Calculated properties

* Ca₂TiCrO₆ in P4/mmm, at 12 gigapascals: PBE magnetization M 0.20 Bohr magnetons per atom
* Pb₂RuTaO₆ in Fm-3m, at 4 gigapascals: PBEsol volume 12.4 Å³ per atom
* GeSiC2 in P-6m2, +1% uniaxial strain along [0001]: PBE+D3(BJ) min. optical phonon freq. at Γ (imag. as negative) 47.97 1/cm, average ε_∞ 9.008, directionally averaged long-wavelength refractive index 3.001
* HfAlTaN₃ in P3m1: PET-OMat-S (machine-learned potential) min. optical phonon freq. at Γ (imag. as negative) 115.1 1/cm
* Ga₂Al₃As₅ in R3m: GFN1-xTB (tight binding) (remark: without LO-TO splitting) highest Γ-point phonon frequency 359 1/cm
* Sr2TiSnO6 in P4/mmm: GW (G₀W₀@PBE) calculated smallest valence-to-conduction band gap at the same k-point 4.764 eV
* Sr₂CaGa₃Sn₃H₃ in R3: PBEsol (remark: doubtful) static dielectric constant ε_0 23.7
* Cd₅HgS₃Se₃ in P3m1: MACE-MPA-0 (machine-learned potential) G_VRH 13.27 GPa, polycrystalline Young's modulus (Hill) 36.18 GPa, c11 66.76 GPa, c12 34.90 GPa, c13 30.10 GPa, c33 72.98 GPa